{"compound": "rhombohedral zinc indium tin oxide ZnIn2SnO6", "space_group": "R-3", "method": "PET-OMat-S+D3(BJ) (machine-learned potential)", "elastic constant C44 [GPa]": 49.71, "Poisson's ratio (Hill average)": 0.311, "longitudinal speed of sound in a polycrystal [km/s]": 5.599, "transverse speed of sound in a polycrystal [km/s]": 2.934, "elastic Debye temperature [K]": 419.6}
{"compound": "tetragonal Ru-Zn compound Ru3Zn", "space_group": "P4/mmm", "system": "using the Co3Zn cell parameters", "method": "SCAN+rVV10", "density of states within about 0.2 eV of the Fermi level [states/eV per atom]": 0.806, "mean Fermi velocity [10⁵ m/s]": 5.094}
{"compound": "monoclinic Ga2Ag2GeO6", "space_group": "C2/m", "method": "vdW-DF3-opt1", "hole mass (harmonic mean over directions) [m_e]": 1.866}
{"compound": "cubic RhPTe", "space_group": "P213", "method": "PBEsol", "bulk modulus [GPa]": 152}